compound  space group  theory  result
TlGaSe2  I4/mcm  r2SCAN+rVV10  n(Tl 6s) per atom summed over filled states 1.8; Tl 6s-band center vs. VBM (occupied states) -4.61 eV; n(Tl 6p) per atom summed over filled states 1.0; n(Ga 4s) per atom summed over filled states 1.0; Ga 4s-band center vs. VBM (occupied states) -6.99 eV; n(Ga 4p) per atom summed over filled states 1.7
Bi4V2O11  P21  r2SCAN  average Bader charge of Bi 1.99 e; average Bader charge of V 2.25 e; average Bader charge of O -1.13 e
Ba2PrNbO6  R-3  r2SCAN  n(Ba 5p) per atom summed over filled states 5.9; Ba 5p-band center vs. VBM (occupied states) -10.66 eV; n(Pr 5d) per atom summed over filled states 1.4; Pr 5d-band center vs. VBM (occupied states) -2.13 eV; n(Nb 4d) per atom summed over filled states 2.5; Nb 4d-band center vs. VBM (occupied states) -2.97 eV
Ti6RhSb2  P-62m  r2SCAN  interband ε2 at 0.5 eV 55; interband ε2 at 0.75 eV 42; interband ε2 at 1 eV 38; interband ε2 at 1.25 eV 35; interband ε2 at 1.5 eV 30; interband ε2 at 2 eV 20